First-principles data

crystal	system	functional	remark	result
LaScO$_{3}$–KTaO$_{3}$ heterointerface, coherently strained to (001)-oriented LaScO$_{3}$	-	a dielectric-dependent hybrid with spin–orbit coupling	-	barrier height for holes going from LaScO$_{3}$ to KTaO$_{3}$ -0.062 eV; theoretical energy gap of LaScO$_{3}$ 6.168 eV; theoretical energy gap of KTaO$_{3}$ 3.646 eV
SiGe channel with an a-La$_{0.9}$Ti$_{0.1}$O$_{1.55}$ dielectric	-	r²SCAN with hybrid band edges	a learned potential made the glass; this method failed its lab check	conduction band offset (La$_{0.9}$Ti$_{0.1}$O$_{1.55}$ minus SiGe) 2.375 eV; valence band offset (barrier for holes from SiGe into La$_{0.9}$Ti$_{0.1}$O$_{1.55}$) 1.857 eV
Be substituting for Ga at the Pd(001)/GaAs(001) interface	at a coverage of 0.78 × 10¹⁴ atoms cm⁻²	r²SCAN	a nearly equal site gives another shift; the reference site may not be converged; an idealized interface; this method failed its lab check on Si and Ge	energy to transfer the dopant from the GaAs interior to the interface -0.26 eV
In$_{0.5}$Ga$_{0.5}$As$_{0.875}$P$_{0.125}$–In$_{0.375}$Ga$_{0.625}$P$_{0.9375}$Sb$_{0.0625}$ heterointerface, coherently strained to (001)-oriented GaAs	-	HSE06 with spin–orbit coupling	-	barrier height for electrons going from In$_{0.5}$Ga$_{0.5}$As$_{0.875}$P$_{0.125}$ to In$_{0.375}$Ga$_{0.625}$P$_{0.9375}$Sb$_{0.0625}$ 0.445 eV; barrier height for holes going from In$_{0.5}$Ga$_{0.5}$As$_{0.875}$P$_{0.125}$ to In$_{0.375}$Ga$_{0.625}$P$_{0.9375}$Sb$_{0.0625}$ 0.371 eV; theoretical energy gap of In$_{0.5}$Ga$_{0.5}$As$_{0.875}$P$_{0.125}$ 0.907 eV; theoretical energy gap of In$_{0.375}$Ga$_{0.625}$P$_{0.9375}$Sb$_{0.0625}$ 1.723 eV
InP(100)–Ti interface	-	r²SCAN	-	interfacial energy σ -1.72 J/m2
Si(100)–Ta$_{5}$Si$_{3}$ interface, with Sn segregated at the interface	-	r²SCAN	-	interfacial energy σ 1.64 J/m2
TiN(001) on ZnO(10−10) (wurtzite structure)	-	r²SCAN+rVV10	-	interface distance d$_{int}$ 2.12 Å
GaN channel with an a-Tb$_{2}$Zr$_{2}$O$_{7}$ dielectric	-	r²SCAN with hybrid band edges	a learned potential made the glass; this method failed a lab check: barrier for electrons; 4f levels left out	conduction band offset (Tb$_{2}$Zr$_{2}$O$_{7}$ minus GaN) 1.436 eV